Computed values

| formula | symmetry | method | atomic volume [Å^3/atom] |
|---|---|---|---|
| AuCu2I2Br2 | Cmm2 | GFN1-xTB (tight binding) | 31.3 |
| NbSnS2Se2 | P-1 | HSE06+D3(BJ) | 21.9 |
| TaSn3Te5SSe2 | Pm | rev-vdW-DF2 | 28.9 |
| MgZn2Ga2O6 | Cm | MACE-MPA-0+D3(BJ) (machine-learned potential) | 11.3 |
| SrLaTi2O6 | P4/mmm | SevenNet-0 (machine-learned potential) | 12.4 |
| LaYMg6 | P4/mmm | SevenNet-0 (machine-learned potential) | 25.5 |
| CsKLaBiSe4 | P2/m | HSE06 | 33.8 |
| RbSe | P-62m | SevenNet-0+D3(BJ) (machine-learned potential) | 38.1 |